Sc,Cl-codoped polar orthorhombic Hf<sub>0.5</sub>Zr<sub>0.5</sub>O<sub>2</sub> (Pca2₁) with Sc on 6.25% of cation sites and Cl on 3.12% of anion sites, cell relaxed to zero stress, single Hf<sub>15</sub>Zr<sub>15</sub>Sc<sub>2</sub>O<sub>62</sub>Cl<sub>2</sub> SQS, all units switched together via the tetragonal structure by DFT-LDA (remark: not checked against measurements; the tetragonal structure is distorted) => polarization reversal barrier 84.9 meV per formula unit, energy difference between the reversed and initial states at fixed dopant positions 21.3 meV per formula unit, half of the polarisation reversal 2P_s along the c-axis 54.8 μC cm⁻²
cation-codoped polar orthorhombic Hf<sub>0.5</sub>Zr<sub>0.5</sub>O<sub>2</sub> containing Y (6.25% of cation sites) and Ta (6.25% of cation sites), -2% biaxially strained (001) film, disorder represented by a single Hf<sub>14</sub>Zr<sub>14</sub>Y<sub>2</sub>Ta<sub>2</sub>O<sub>64</sub> SQS, concerted polarization flip via Pbcm as the oxygens pass between cations from one side of their plane to the other by HSE06 on r2SCAN+rVV10 geometries (remark: not checked against measurements) => polarization reversal barrier 151.9 meV per formula unit
Pca2_1 HfO<sub>2</sub> with 12.5 cat.% La filling consecutive cation layers one by one along the a axis and compensating V_O on 3.12% of O sites, Pbcm-mediated uniform switching, O displaced through the metal planes, Hf<sub>28</sub>La<sub>4</sub>O<sub>62</sub> supercell, no external stress by r2SCAN meta-GGA (remark: not checked against measurements; includes an atom's hop to another site) => polarization reversal barrier 180.7 meV per formula unit, energy difference between the reversed and initial states at fixed dopant positions 0.0 meV per formula unit, half of the polarisation reversal 2P_s along the c-axis 62.6 μC cm⁻²
cation-codoped polar orthorhombic Hf<sub>0.5</sub>Zr<sub>0.5</sub>O<sub>2</sub> containing Ge (6.25% of cation sites) and Ti (6.25% of cation sites), mechanically free, single SQS configuration Hf<sub>14</sub>Zr<sub>14</sub>Ge<sub>2</sub>Ti<sub>2</sub>O<sub>64</sub>, uniform polarization flip, spacer layers turn polar and polar layers turn into spacers by DFT (PBEsol) (remark: not checked against measurements; another path to the same state is lower) => polarization reversal barrier 39.2 meV per formula unit
polar orthorhombic (Pca21) HfO2 with Ti on 6.25% of the cation sites, (111) film at -2% biaxial strain, one quasi-random Hf30Ti2O64 cell, uniform polarization reversal with oxygen crossing the cation planes, through Pbcm by r2SCAN+rVV10 (remark: not checked against measurements) => polarization reversal barrier 133.4 meV per formula unit, energy difference between the reversed and initial states at fixed dopant positions -3.3 meV per formula unit, half of the polarisation reversal 2P_s along the c-axis 66.3 μC cm⁻², P<sub>s</sub> (⊥ film plane) 39.6 μC cm⁻²
Ce-doped polar orthorhombic ZrO<sub>2</sub> (Pca2₁) with Ce on 12.5% of cation sites, Zr<sub>28</sub>Ce<sub>4</sub>O<sub>64</sub> SQS (one configuration), (111) film strained biaxially by +2%, collective polarization reversal with role reversal of polar and spacer layers by r2SCAN+rVV10 (remark: not checked against measurements) => polarization reversal barrier 16.9 meV per formula unit, energy difference between the reversed and initial states at fixed dopant positions 5.5 meV per formula unit, half of the polarisation reversal 2P_s along the c-axis 42.0 μC cm⁻², P<sub>s</sub> (⊥ film plane) 23.9 μC cm⁻²
polar orthorhombic Hf<sub>0.5</sub>Zr<sub>0.5</sub>O<sub>2</sub> (space group 29) with cation-site Sr at 6.25% and compensating O vacancies on 3.12% of the O sublattice, (001) film biaxially strained by 0%, one Hf<sub>15</sub>Zr<sub>15</sub>Sr<sub>2</sub>O<sub>62</sub> SQS, P reversal in 32 f.u., lowest path found, path unconstrained by r2SCAN+rVV10 (remark: not checked against measurements) => polarization reversal barrier 24.8 meV per formula unit
wurtzite GaN with Sr on 25% of the cation sites and Si on 25% of the cation sites, stress-free, one quasi-random Ga24Sr12Si12N48 cell, lowest unconstrained path found for polarization reversal in 48 formula units by HSE06 on r2SCAN+rVV10 geometries (remark: not checked against measurements; the saddle is unconfirmed) => polarization reversal barrier 17.9 meV per formula unit